First-principles data

At the RPBE//rev-vdW-DF2 level, the reaction Ru(CH2CHCHCH)(PhEt)* → Ru(PhEt)* + CH2CHCHCH* on Ru(10-11) (PhEt: ethylbenzene) (remark: the saddle has no imaginary mode on a rigid slab; the barrier may be too low, as DFT didn't follow the whole path) shows an energy barrier for the surface reaction from the adsorbed initial state of 0.37 eV.
At the r2SCAN+rVV10//rev-vdW-DF2 level, H atom transfer from adsorbed CH3CHC to the Al-terminated θ-CuAl2(001) surface, leaving CH2CHC* (remark: the same calculation in rev-vdW-DF2 missed its lab check) shows an energy barrier for the surface reaction from the adsorbed initial state of 1.20 eV.